DFT results

Crystal, Symmetry, System, Method, Remark, Result, experimental value
MnPt4Cd3, Pmmm, -, GGA-PBEsol, -, lowest optical phonon at the zone centre (negative if imaginary) 62.09 cm⁻¹, -
CuSiF6 (cupric hexafluorosilicate), P-1, -, SevenNet-l3i5 (machine-learned potential), -, lowest optical phonon at the zone centre (negative if imaginary) 109.7 cm⁻¹, -
cubic perovskite CsHgCl3, -, -, DFT-LDA, -, lowest optical phonon at the zone centre (negative if imaginary) 32.62 cm⁻¹, -
Pt2Cu3, I4/mmm, -, HSEsol, -, lowest optical phonon at the zone centre (negative if imaginary) 78.47 cm⁻¹, -
Mg4RhHg2Ag, R-3m, -, SevenNet-0 (machine-learned potential), -, lowest optical phonon at the zone centre (negative if imaginary) 36.24 cm⁻¹, -
La2SbTe, Cmme, -, PET-MAD-S 1.6 (machine-learned potential), -, lowest optical phonon at the zone centre (negative if imaginary) 32.25 cm⁻¹, -
BiInSb2Te6, Imm2, -, PET-OMat-S (machine-learned potential), -, lowest optical phonon at the zone centre (negative if imaginary) 15.58 cm⁻¹, -
Fe7Pd, I4/mmm, -, EAM (force field), -, lowest optical phonon at the zone centre (negative if imaginary) 143.6 cm⁻¹, -
ordered Fe2NiIn0.5Ga0.5, P-4m2, -, MACE-MPA-0 (machine-learned potential), -, lowest optical phonon at the zone centre (negative if imaginary) 83.80 cm⁻¹, -
CsHAs2MoO9, P2_1/c, -, GGA-PBEsol, -, lowest optical phonon at the zone centre (negative if imaginary) 14.45 cm⁻¹; mean electronic relative permittivity 2.988; long-wavelength refractive index (mean over directions) 1.729, -
CaPdGa, P2_1/c, -, MACE-MPA-0 (machine-learned potential), -, lowest optical phonon at the zone centre (negative if imaginary) 46.24 cm⁻¹, -
WRu5Al4, P4/mmm, -, PET-OMat-S (machine-learned potential), -, lowest optical phonon at the zone centre (negative if imaginary) 69.26 cm⁻¹, -
Gd2MoO2, I4/mmm, -, PET-OMat-S (machine-learned potential), -, lowest optical phonon at the zone centre (negative if imaginary) 71.64 cm⁻¹, -
CrFe2Ru, I4/mmm, -, GGA-PBEsol, doubtful, lowest optical phonon at the zone centre (negative if imaginary) 171.9 cm⁻¹, -
Ba2IrRhAs2F2, P-4m2, -, PET-MAD-S 1.6 (machine-learned potential), -, lowest optical phonon at the zone centre (negative if imaginary) 59.58 cm⁻¹, -
Fe2NiSn, P4/mmm, -, HISS, -, lowest optical phonon at the zone centre (negative if imaginary) 124.1 cm⁻¹, -
Ba5YO6, C2/m, -, MACE-MPA-0 (machine-learned potential), -, lowest optical phonon at the zone centre (negative if imaginary) 53.42 cm⁻¹, -
FeCo4Zn2Sn, P4/mmm, -, MACE-MPA-0 (machine-learned potential), -, lowest optical phonon at the zone centre (negative if imaginary) 95.03 cm⁻¹, -
Mo3MnAl2C2, P3m1, -, PET-OMat-S (machine-learned potential), -, lowest optical phonon at the zone centre (negative if imaginary) 74.43 cm⁻¹, -
MgLa3O, Pmmm, -, GGA-PBEsol, -, lowest optical phonon at the zone centre (negative if imaginary) 70.42 cm⁻¹, -
Pd2CuSn, P4/mmm, pressure: 2 GPa, optB88-vdW, -, lowest optical phonon at the zone centre (negative if imaginary) 82.88 cm⁻¹, -
Ge2SnS3, P-3m1, -, PET-MAD-S 1.6 (machine-learned potential), -, lowest optical phonon at the zone centre (negative if imaginary) -120.7 cm⁻¹, -
In3Ga4P3As4, R3m, -, PET-OMat-S (machine-learned potential), -, lowest optical phonon at the zone centre (negative if imaginary) 29.74 cm⁻¹, -
Pd5Sn2, P4/mmm, -, HSE, -, lowest optical phonon at the zone centre (negative if imaginary) 88.61 cm⁻¹, -
H-type lanthanum pyrosilicate, P-1, +0.75% uniaxial strain parallel to [010], GGA-PBEsol, -, lowest optical phonon at the zone centre (negative if imaginary) 46.52 cm⁻¹; mean electronic relative permittivity 3.749; long-wavelength refractive index (mean over directions) 1.936, "unstrained La2Si2O7 (phase not stated): refractive index 1.762 (at 589 nm, greatest principal value)"
MgHfNbAg, P4mm, -, GGA-PBEsol, -, lowest optical phonon at the zone centre (negative if imaginary) 69.83 cm⁻¹; reflectance at 589 nm 61.01 %; refractive index at 589 nm 2.523; extinction coefficient at 589 nm 3.670; refractive index at 193 nm 1.214; extinction coefficient at 193 nm 1.969, -
Li2HgGeTe2S2, C2, -, PET-OMAD-S+D3(BJ) (machine-learned potential), -, lowest optical phonon at the zone centre (negative if imaginary) 35.28 cm⁻¹, -
B4NP2As, Pmm2, -, SevenNet-l3i5+D3(BJ) (machine-learned potential), -, lowest optical phonon at the zone centre (negative if imaginary) -120.1 cm⁻¹, -
WGaCl6, F-43m, -, PET-MAD-S 1.6 (machine-learned potential), -, lowest optical phonon at the zone centre (negative if imaginary) -67.26 cm⁻¹, -
HfNiSi2, Cmcm, -, GGA-PBEsol, -, lowest optical phonon at the zone centre (negative if imaginary) 93.56 cm⁻¹, -
TiSiP, P4/nmm, -, GGA-PBEsol, -, lowest optical phonon at the zone centre (negative if imaginary) 137.2 cm⁻¹, -
Pd6AuIn2, C2/m, -, PET-OMat-S (machine-learned potential), -, lowest optical phonon at the zone centre (negative if imaginary) 46.95 cm⁻¹, -